the aqueous equilibrium [NbO(C2O4)(OH)(H2O)2] + C2H2O4 ⇌ [NbO(C2HO4)(C2O4)(H2O)2] + H2O, ligand, in any protonation state: oxalate | r2SCAN-D4/SMD//B3LYP-D4 with 12 explicit outer waters (remark: not checked against measurements, and ωB97M-V/SMD's mean absolute error on binding constants is 2.5 log units) | log K at 25 °C: -0.4
LiNbO3-type LiTaO₃, substitutional platinum on the tantalum site | DD-RSH-CAM (remark: a further charge may be stable) | lowest stable charge state: -3 e
HfSiO4 [I41/amd], Ag on Hf's site | r2SCAN (remark: this charge state isn't settled) | nearest-neighbor Ag-O distance (charge state +1): 2.03 Å | off-center displacement of Ag (charge state +1): 0.31 Å | nearest-neighbor Ag-O distance (charge state 0): 2.04 Å | off-center displacement of Ag (charge state 0): 0.29 Å | nearest-neighbor Ag-O distance (charge state -1): 2.13 Å | off-center displacement of Ag (charge state -1): 0.28 Å
diamond cubic Si, antimony-tellurium pair (Sb_{Si}–Te_{Si}), charge 0, spin 1/2, about C3v symmetry, nucleus: Si with 4 Si at 2.36 Å, 4.48 Å from the atom with the most spin, mean of 3 alike | HSE06 (remark: the cell is far too small for this state) | local spin population from Voronoi analysis: 0.002 electrons | PAW-sphere s spin population of the atom: 0.002 electrons
baddeleyite-type HfO₂, lanthanum-tungsten pair (La_{Hf}–W_{Hf}), global-minimum configuration found for each charge state | HSE06 (remark: the supercell may bias an open shell's anisotropy; not checked against measurements) | linear strain dependence of the formation energy under in-plane biaxial tension on (001), defect charge -1, Fermi level pinned at the valence band edge: -226 meV/% | ∂E_form/∂ε for [100] uniaxial loading with free lateral relaxation, tensile strain positive, charge -1, Fermi energy at the VBM: -112 meV/%
Ta [Im3̄m, cubic], interstitial boron diffusion | r2SCAN + harmonic transition-state theory (remark: this method missed its lab check on diffusivities) | log10 diffusivity (m²/s, T = 100 °C): -20.2 | log10 diffusivity (m²/s, T = 400 °C): -14.1 | log10 diffusivity (m²/s, T = 800 °C): -11.3 | apparent activation energy of the diffusion coefficient at 400 °C: 1.01 eV | log10 D_0 (D_0 in m²/s, T = 400 °C): -6.5
a C dangling bond (backed by three C, a C on a Si site of the top layer) with added O near the interface of SiO2 on the polar faces of 4H-SiC (model 4), 1.1 Å into the 4H-SiC from interface 1, the Si face, (0001), of 4H-SiC against SiO2 | r2SCAN (remark: one site in one model; the site was built around H, so may be tight; a lower structure may be missing; the passivant also bonds to other atoms; the defect moves or rebonds away from this site; not checked against measurements) | binding energy E_b referenced to an isolated O atom, positive for a bound state, with the defect charge unchanged at +1: 4.15 eV | binding energy of O relative to the gas-phase atom (Fermi energy at the valence-band maximum of 4H-SiC, positive if favourable): 4.15 eV
Ru₂Al₃ [I4/mmm, tetragonal], vacancy-mediated migration of osmium, substitutional on the Al site, paired with V_Al | r2SCAN (remark: not checked against measurements; an upper bound; activation energies built on it missed their lab check) | migration barrier within the (001) plane: 1.08 eV | upper bound on the migration barrier for three-dimensional diffusion: 2.89 eV | highest transition-state energy among the impurity hops, referenced to the ground-state impurity–vacancy complex: 0.74 eV
dissociation of adsorbed CH₃CH(CH₃)OH into adsorbed CH₃CH(CH₂)OH and H on F-precovered Ru(0001) (11.8 F atoms per nm²), lateral cell area: 1.02 nm² | RPBE//rev-vdW-DF2 (remark: the barrier may be too high, as the path starts above the reactants' lowest state) | activation energy from the adsorbed reactant: 2.11 eV | ΔE_a,app (covered − clean), with gas-phase reference states: 0.84 eV
W(NtBu)2(NMe2)2 adsorbed on bare Pt(111), molecular adsorption, coverage 0.60 nm⁻² | r2SCAN+rVV10 | shortest adsorbate–surface W–Pt distance: 2.60 Å | shortest adsorbate–surface N–Pt distance: 2.09 Å | largest change in W–N bond distance upon adsorption: 0.249 Å | largest change in C–N bond distance upon adsorption: 0.053 Å | largest change in C–H bond distance upon adsorption: -0.013 Å
the reaction SiH3N(CH3)2* → N(CH3)2* + SiH3* on Si-terminated TaSi2(10-12) precovered with 6.5 I per nm², 1.53 nm² cell | optB88-vdW//rev-vdW-DF2 (remark: the same calculation in rev-vdW-DF2 missed its lab check on clean surfaces' barriers; the surface itself rearranges; the layer rearranges into a higher form than its reference, and a lower one may exist; the search may have missed a lower arrangement of the layer) | energy of the activated complex relative to the reactant in the gas phase: 2.62 eV
rutile TiO2 [P42/mnm], Ir on Ti's site, net spin 3 μB at charge +2 and 2 μB at charge +1 | HSE06 (remark: depends on the cell's size; such values missed their lab check) | Franck–Condon energy E_FC in final charge state +2, from the ground-state geometry of initial charge state +1: 0.82 eV | HR factor, q = +2, starting at the q = +1 geometry: 16 | effective phonon energy ħΩ in charge state +2, along the +2/+1 configuration coordinate: 42 meV | Franck–Condon energy E_FC in final charge state +1, from the ground-state geometry of initial charge state +2: 0.87 eV | HR factor, q = +1, starting at the q = +2 geometry: 17 | effective phonon energy ħΩ in charge state +1, along the +2/+1 configuration coordinate: 41 meV
Ga-Zn-O in the amorphous phase (Ga:Zn at. ratio 1:1), O atom (bonded to 2 Ga and 1 Zn at 1.83 to 1.97 Å), pristine, quenched model 6 | LAK on r2SCAN geometries (remark: such values missed their lab check; a learned potential made the glass) | ¹⁷O QCC (C_Q): 4.53 MHz
gaseous TiF4(NHMe2), name: (dimethylamine)tetrafluorotitanium | G0W0@ωB97X-D3(BJ)//ωB97X-D3(BJ) (remark: not checked against measurements) | ionization energy of occupied level 1, counted from the highest, degenerate levels grouped: 11.5 eV | ionization energy of occupied level 2, counted from the highest, degenerate levels grouped: 13.9 eV | ionization energy of occupied level 3, counted from the highest, degenerate levels grouped: 14.1 eV | ionization energy of occupied level 4, counted from the highest, degenerate levels grouped: 14.3 eV | ionization energy of occupied level 5, counted from the highest, degenerate levels grouped: 14.6 eV | ionization energy of occupied level 6, counted from the highest, degenerate levels grouped: 14.6 eV
pre-reaction complex of the gas-phase insertion NbCl₅ + SiHCl → Nb(SiHCl₂)Cl₄, in the singlet electronic state | PW6B95-D3(BJ)//ωB97X-D3(BJ) (remark: not checked against measurements) | enthalpy relative to the separated reactants at 298 K: -112.1 kJ mol⁻¹
gaseous MoOCl(OEt), name: chloro(ethoxo)oxomolybdenum | binary-encounter-Bethe (BEB) theory on G0W0 levels//ωB97X-D3(BJ) (remark: not checked against measurements) | maximum of the total ionization cross section σ_ion(E) for electron collisions: 17.2 Å² | electron ionization (EI) cross-section peak energy: 79 eV